Calculated properties

formula & symmetry & method & formation energy [eV atom⁻¹] \\
\hline
Pd8GeTe2 & C2/m & r2SCAN & -0.33 \\
La$_{2}$RhIn$_{3}$ & Pmm2, orthorhombic & r2SCAN & -0.67 \\
Li$_{3}$SbS$_{4}$ & Pmn2$_{1}$, orthorhombic & r2SCAN & -0.99 \\
BaSrPd$_{2}$Zn$_{2}$ & P$\bar{3}$m1, trigonal & r2SCAN & -0.56 \\
BaReO4F & C2/m & r2SCAN & -2.55 \\
K$_{2}$CeHo$_{2}$S$_{6}$ & C2/m, monoclinic & r2SCAN+rVV10 & -2.13 \\
NaCeBr$_{4}$ & C2/m, monoclinic & r2SCAN+rVV10 & -1.99 \\
Mg$_{16}$AuZn$_{12}$ & Cm, monoclinic & r2SCAN & -0.12 \\
SrWON$_{2}$ & P1, triclinic & r2SCAN & -1.59 \\
TiRuPtAl & I$\bar{4}$m2, tetragonal & r2SCAN & -0.98 \\
C$_{13}$H$_{8}$Br$_{2}$O & Ccc2, orthorhombic & r2SCAN+rVV10 & -0.03 \\
AuSc4Se3 & P2/c & r2SCAN & -1.55 \\
LiTa$_{4}$O$_{8}$ & Cm, monoclinic & r2SCAN & -2.84 \\
K$_{2}$EuIrO$_{6}$ & Fm$\bar{3}$m, cubic & r2SCAN & -1.70 \\
Th2PON & P3m1 & r2SCAN & -2.57 \\
Ca$_{2}$YAg$_{2}$Al$_{7}$ & R$\bar{3}$m, rhombohedral & r2SCAN & -0.36 \\